Computed values

Compound & Space group & System & Method & Remark & Result \\
\hline
Fe6PdNi5 & Cmmm & neutral O interstitial, 36-atom cell, from the pure elements & r2SCAN+rVV10 & doubtful & E$_{f}$ 0.90 eV \\
(100) HfFe$_{4}$Ge$_{2}$ surface & P4$_{2}$/mnm, no. 136 & 10.4 Å thick & HSE06 hybrid DFT & - & theoretical energy band gap 0.00 eV \\
Cs2PoAt6 & Fm-3m & (111) surface, 6.9 Å film & PET-MAD-S 1.6 (machine-learned potential) & - & surface energy σ 0.08 J/m^2 \\
LaIrAl6 & P4/mmm & Ba substituting for La, 1 in 4 & r2SCAN meta-GGA & - & ΔE$_{sub}$ 1.17 eV \\